Simulation summary

With HSE06+D3(BJ)//r2SCAN+rVV10, we obtain for a 2-atom Sb cluster on the bare, p(2×2)-reconstructed Ge(100) surface with buckled dimers (most favorable adsorption geometry found, cluster unreacted with the surface) (remark: the same calculation in r2SCAN+rVV10 missed its lab check) a per-atom atomization energy of the supported cluster, to free atoms and the bare surface of 3.33 eV.
With r2SCAN+rVV10//rev-vdW-DF2, we obtain for the reaction (CH3)3CNH2* → CH3C(CH2)(CH3)NH2* + H* on Ru(0001) precovered with 1.9 chd per nm² (1.59 nm² cell, chd: 1,3-cyclohexadiene) (remark: the same calculation in rev-vdW-DF2 missed its lab check on clean surfaces' barriers) an activation energy (Ea) relative to the adsorbed reactant state of 0.67 eV.
With DFT-HSE06, we obtain for a complex of an interstitial nitrogen atom and a tin-on-hafnium substitution (N_{i}–Sn_{Hf}) in monoclinic hafnia (charge +2, spin 1/2, about C1 symmetry, nucleus: Hf with 7 O at 2.02 to 2.26 Å and 1 N at 2.94 Å, 2.94 Å from the atom with the most spin) (remark: the isotropic part lacks core polarization) a ¹⁷⁷Hf HFC principal value Aii (lowest in magnitude) of 20.8 MHz, an intermediate-magnitude principal value of the ¹⁷⁷Hf hyperfine tensor of 21.0 MHz and a principal component of A(¹⁷⁷Hf) with the largest absolute value of 25.3 MHz.
With DD-PBE0, we obtain for interstitial F in amorphous In-Ga-Zn oxide (In:Ga:Zn = 1:2:1) (Fermi level at the conduction band minimum, against ½F2) (remark: a learned potential made the glass; not checked against measurements) a standard deviation of the formation energy over sites, charge state -1 of 0.25 eV.
Calculations on a surface Al atom (bonded to 3 N, and to F of the adsorbate; 0.2 Å above the adsorbate-free surface's top heavy atom) beside reacted MoF6 (split into F4Mo (on Al and N) and 2 × F (on Al)) on bare AlN(10-10) (coverage 1.08 per nm²) with HSE06 ΔSCF on r2SCAN+rVV10 geometries (remark: its lab check passed, but had no case like this; other products may be lower) yield a ΔBE(Al 2p3/2) vs. the substrate peak of -0.17 eV.
With rev-vdW-DF2//r2SCAN+rVV10, we obtain for the reaction O(surface) + F2(g) → 2 F(surface) + 1/2 O2(g) on originally bare rutile-type GeO2(110) slab with 1.9 O nm⁻² removed and 2 F added in place of each (cell area 1.07 nm²) (remark: not checked against measurements; sensitive to the slab's thickness) a mean ΔE_rxn from zero up to this coverage of -4.34 eV.
With DFT-r2SCAN, we obtain for a complex of boron on the nitrogen site and boron on the nitrogen site (BN–BN) in hexagonal boron nitride (at the measured lattice, charge 0, atom: B with 4 B at 1.53 to 1.75 Å, part of the defect) a ground-state partial charge on boron from Bader analysis of -0.02 e and a Δq_Bader(B) relative to the pristine bulk of -2.24 e.
Calculations on the reaction O-H* + O-Mn(iPr-amd)* → (O)2Mn* + HiPr-amd (later ligand exchange; following O-H* + Mn(iPr-amd)2 → O-Mn(iPr-amd)* + HiPr-amd; the grafted Mn is bonded to one O and one OH of the surface; iPr-amd = N,N'-diisopropylacetamidinato) on amorphous SiO2 with 4.1 OH per nm² (1.45 nm² cell) with ωB97M-V//r2SCAN+rVV10 (remark: r2SCAN+rVV10 missed its lab check on barriers; a second program differs on some of this step's energies; one patch of a glass that a learned potential made) yield an activation barrier of 0.26 eV, an Ea,rev (from adsorbed products) of 0.65 eV and a ΔE‡_overall, largest rise from any state to a subsequent one, desorption step included of 2.00 eV.
With B2GP-PLYP-D3(BJ)//ωB97X-D3(BJ), we obtain for the gas-phase ion-pair formation e⁻ + Sc(NH2)(NEtMe)2 → Sc(NH2)(NEtMe)⁻ + NEtMe⁺ (rearranged) + e⁻ (remark: not checked against measurements) a 0 K thermochemical limit for the reaction of 8.38 eV.
With DFT-r2SCAN, we obtain for Ge:V (Fd-3m, [V] = 3.4×10²⁰ cm⁻³, 0.781% of Ge sites) (regularly spaced neutral dopants, constrained to the pristine r2SCAN cell, no SO coupling, CBM assigned to the L point) (remark: the same calculation in HSE06 missed its lab check) a shift of the absorption edge to higher energy of 0.443 eV, a free-hole optical mass m_opt of 0.309 mₑ and an unscreened free-carrier plasma energy of 1.23 eV.
Calculations on the ligand transfer O* + COF2 → O-COF* + F*, which hands F to a top Al atom (originally bonded to 3 O) on bare α-Al2O3(0001) (1.37 nm² cell) with rev-vdW-DF2//r2SCAN+rVV10 (remark: not checked against measurements) yield an initial-state adsorption energy E_ads (negative values indicate binding) of -1.08 eV, a reaction energy ΔEr from the isolated reactants to the product of -2.09 eV and a ΔE (separated reactants → product, best site) of -2.71 eV.
Calculations on interstitial O in amorphous In-Zn oxide (In:Zn = 5:1) (mean over sites) with DD-PBE0 + transition-state theory with r2SCAN prefactors (remark: a learned potential made the glass; not checked against measurements; it may sooner change its charge at most sites; a lower hop is often missed) yield a log₁₀(k/s⁻¹) for the lowest-barrier hop of the excess oxide ion, q = -2, 100 °C of 1.4, a log₁₀(k/s⁻¹) for the lowest-barrier hop of the excess oxide ion, q = -2, 250 °C of 4.7 and a log₁₀(k/s⁻¹) for the lowest-barrier hop of the excess oxide ion, q = -2, 400 °C of 6.6.
With DFT-HSE06, we obtain for an interstitial boron atom (B_{i}) in zircon (ZrSiO4) a nearest-neighbor B-O distance (charge state +3) of 1.47 Å, a nearest-neighbor B-O distance (charge state +1) of 1.40 Å, a nearest-neighbor B-O distance (charge state -1) of 1.34 Å and a nearest-neighbor B-O distance (charge state -3) of 1.44 Å.
With HSE06 at r2SCAN's lattice, we obtain for a complex of an interstitial hydrogen atom and a chlorine-on-tellurium substitution (H_{i}–Cl_{Te}) in CdTe (cadmium telluride) (charge 0, Cs symmetry, local vibrational mode: the 2nd highest of 4, a bend or wag of H across its bonds to Cd and Cd) a vibrational wavenumber in the harmonic approximation using a cell with 64 sites and a single k point of 595 cm^-1.
Calculations on substitutional defect (OH2)_Se in an unsupported 2H-WSe2 monolayer with DFT-HSE06 (remark: such values missed their lab check) yield a (2+/+) thermodynamic transition level above the valence band edge of 0.19 eV, a (2+/+) thermodynamic transition level below the conduction band edge of 1.89 eV and a CTL (+2/+1) w.r.t. vacuum of -5.29 eV.
With LAK with a full core hole on r2SCAN geometries, we obtain for the mean spectrum of 8 random O atoms in amorphous In-Zn oxide (In:Zn = 2:1) (defect-free, quenched sample 1, 1 eV broadening, energy scale calibrated to ZnO's measured peak) (remark: not checked against measurements; a learned potential made the glass) a maximum cross section σ_max of the sole O K-edge absorption peak of 0.83 Mb.
Calculations on an O atom (bonded to 1 In and 2 Ga; 2.75 Å from the defect) at an O vacancy holding one H (charge -1; as H on metal; the missing O was bonded to 2 In and 2 Ga; nearest metals Ga at 1.7 Å, Ga at 1.9 Å, In at 2.9 Å, In at 3.4 Å and In at 3.4 Å) in amorphous In-Ga-Zn-O (In:Ga:Zn = 3:2:1) with HSE06 on r2SCAN geometries (remark: such values missed their lab check; a learned potential made the glass; it may ionize in a larger cell; metals trap two of the electrons, and in HSE06 such forms are almost never as stable as charge +1; includes a lasting rearrangement of the glass) yield a ¹⁷O quadrupolar coupling constant C_Q of 4.70 MHz.
With LAK on r2SCAN geometries, we obtain for a Ga atom (bonded to 4 O; 2.96 Å from the defect) at interstitial H (charge -1; as a hydroxyl; nearest metals Zn at 2.6 Å, Ga at 2.6 Å, Zn at 2.7 Å, Zn at 2.8 Å and Ga at 2.9 Å) in amorphous Ga-Zn-O with Ga:Zn = 1:1 (remark: such values missed their lab check; a learned potential made the glass; metals trap two of the electrons) a nuclear quadrupole coupling constant C_Q of ⁷¹Ga of -23.9 MHz.
With r2SCAN+rVV10, we obtain for the reaction La-O + HCl → La-Cl + H-O of one molecule with one La-O bond in amorphous La2O3 (at one 2.78 Å bond picked for a low transition state and for a low product, with the attacked La bonded to 7 O, and the leaving O to 4 La at angles of 83°, 103° and 163° to the bond) (remark: this method missed its lab check on reaction energies; a learned potential made the glass; other bonds change too; the search is unsure in glasses with a metal; the molecule falls apart with no barrier; counted from a lower form of the glass) a product-state energy with the free molecule plus empty glass as the zero of energy (negative = more stable) of -2.88 eV.
Calculations on a free-standing (-111) slab of monoclinic (P21/c) HfO2 with 6 cation layers (with 2 H2O taken up on each face, doped with 1 La for Hf and 1 interstitial H per 44 Å² cell, dopants in the middle layers) with LDA on r2SCAN+rVV10 geometries (remark: not checked against measurements) yield a dopant solution energy (H2O and hexagonal La2O3 consumed, monoclinic HfO2 formed) of 0.654 eV per La.
Calculations on a neutral Sc atom on Ga's site in clean (2×2)-reconstructed GaN(000-1) with gallium adatoms (surface supercell of 1.05 nm²) with rev-vdW-DF2//r2SCAN+rVV10 (remark: r2SCAN+rVV10 missed its lab check) yield an energy change on moving the atom from the sixth atomic layer into an adatom's place, negative if favourable of -1.55 eV, a segregation energy from the sixth atomic layer to the second atomic layer, negative if favourable of -1.20 eV and a segregation energy from layer 6 to layer 4, negative if favorable of -0.05 eV.
Calculations on Sn on Si's site next to interstitial N in diamond cubic Si [Fd-3m] (net spin 1 μB at charge 0 and 0 μB at charge -1, in a metastable form at charge 0) with DD-r2SCAN (remark: such barriers missed their lab check, and real ones can be far lower) yield a classical barrier for electron capture at charge state 0 (configuration-coordinate diagram) of 0.01 eV, a Marcus barrier for electron capture in charge state 0 of 0.01 eV and a Marcus barrier for valence-band hole capture by the -1 charge state of 0.86 eV.
Calculations on Hf(OiPr)4 adsorbed on Si0.5Ge0.5(100)-(2×1), with one H on each dimer atom (coverage 0.41 per nm², reacted: its Hf on 1 Ge, 1 of its O on 1 Si, inserted into a surface bond, and in the surface 1 Ge-Si bond opened) with HSE06-D3//r2SCAN+rVV10 (remark: not checked against measurements; one random arrangement of the alloy; counts from the monomer, though the vapour can be largely dimers; other products may be lower) yield an energy of reactive adsorption from the gas phase, negative for exothermic adsorption of -0.97 eV.
Calculations on the fourth transition state in the aqueous cleavage of the Si-N bond of SiF3-N(SiH3)2 (a cluster model of silicon nitride) by acid hydrolysis with H3O⁺ (2 further explicit waters, etchant at 1 mol/L, associative path; at this point: Si-N breaks) with ωB97M-V/SMD//B3LYP-D4 yield a Si(central)–N(leaving) Wiberg index of 0.12, an IAO charge on the central Si atom of 2.11 e and an intrinsic atomic orbital (IAO) charge of the departing nitrogen of -1.17 e.
With DFT-r2SCAN, we obtain for Si_P at the P core of the Lomer edge dislocation in InP (indium(III) phosphide) [No. 216] (Burgers vector 1/2⟨110⟩, line along ⟨110⟩, glide plane (001), core structure: 5/7 ring, one defect per 16.7 Å of line) (remark: this method missed its lab check in Si; includes the potential of a charged line, which depends on the cell; the crystal between the cell's cores is strongly sheared) a segregation energy to the dislocation for charge state -1, sign chosen so that positive means attraction of 0.86 eV.
With r2SCAN+rVV10, we obtain for wurtzite-structure AlN containing 16.7 at.% magnesium and 16.7 at.% silicon relative to total cations (ε = +3% (biaxial), (0001) film, Al32Mg8Si8N48 SQS supercell, collective wurtzite-to-wurtzite inversion via the layered-hexagonal geometry) an average relative displacement of anions and cations on polarization reversal of 1.065 Å and an average effective charge carried by an anion during switching of -3.07 e.
Calculations on the first transition state in the aqueous oxidation of the Si-H bond of SiH(NH2)2-H (a cluster model of hydrogen-rich nitride or polysilazane) by HO2⁻ (3 further explicit waters, etchant at 1 mol/L, multistep oxidation; at this point: Si-O forms and H transfer) with ωB97M-V/SMD//B3LYP-D4 yield a Si(central)–H(leaving) Wiberg index of 0.89, an IAO charge on the central Si atom of 1.24 e, an intrinsic atomic orbital (IAO) charge of the departing hydrogen of -0.21 e and a Si-O WBO (bond being formed) of 0.08.
With LAK on r2SCAN geometries, we obtain for an O atom (bonded to 2 Ga and 1 Zn at 1.89 to 1.94 Å) in amorphous Ga-Zn-O with Ga:Zn = 5:1 (quenched structure 6, no defects) (remark: such values missed their lab check; a learned potential made the glass) a ¹⁷O quadrupolar coupling constant C_Q of 4.59 MHz.
Calculations on the reaction MoHCp(CO)3* → MoH(CO)3* + (Cp)* on Mo(110) precovered with 9.1 NH per nm² (A = 1.75 nm²) with optB88-vdW//rev-vdW-DF2 (remark: the same calculation in rev-vdW-DF2 missed its lab check on clean surfaces' barriers; an adsorbed state may be short-lived; it may split as it lands; the layer has a lower arrangement that the search missed; the barrier may be far too high, as the path may not begin at the reactant's lowest pose; only an estimate, as no saddle converged) yield an activation energy (Ea) relative to the adsorbed reactant state of 3.05 eV.
With DFT-r2SCAN, we obtain for a manganese-on-indium substitution (MnIn) in bixbyite indium(III) oxide (In site type: 6 × O at mean 2.18 Å, spin polarization 3 μB at q = +1 and 4 μB at q = 0, metastable minimum used for q = 0) (remark: one charge would lose its carrier to a band; from an extrapolated curve; such values missed their lab check) a structural relaxation energy of the q = 0 state from the atomic positions of the q = +1 state of 1.01 eV and a SHR in charge state 0, from the geometry of charge state +1 of 27.
With transition-state theory on r2SCAN+rVV10, we obtain for the reaction Al-O + HBr → Al-Br + H-O of one molecule with one Al-O bond in amorphous phase of Al2SiO5 (a single bond of length 2.09 Å selected for low TS energy, target Al bound to 5 O, departing O bound to 1 Si plus 2 Al at 92° and 132° from the bond) (remark: not checked against measurements; a learned potential made the glass; no tunnelling or back reaction) a log10 of the pre-exponential factor in s⁻¹ at 25 °C, including the zero-point contribution of 12.7, a log10 of the pre-exponential factor in s⁻¹ at 400 °C, including the zero-point contribution of 12.5 and a log10 of the pre-exponential factor in s⁻¹ at 900 °C, including the zero-point contribution of 12.4.
Calculations on an H atom (neighbours Zn at 1.74 Å (which has 3 O), Zn at 1.81 Å (2 O); nearest O at 2.68 and 2.83 Å) at an O vacancy holding one H (charge -1; as H on metal; the missing O was bonded to 1 Ga and 3 Zn; nearest metals Zn at 1.3 Å, Ga at 1.7 Å, Zn at 2.0 Å, Zn at 2.1 Å and Zn at 3.2 Å) in amorphous Ga-Zn-O with Ga:Zn = 1:2 with HSE06 on r2SCAN geometries (remark: such values missed their lab check, which had only other elements; a learned potential made the glass; it may ionize in a larger cell; metals trap two of the electrons, and in HSE06 such forms are almost never as stable as charge +1) yield a ²H quadrupole coupling C_Q (eQV_zz/h) of -0.030 MHz and a quadrupolar asymmetry of 0.57.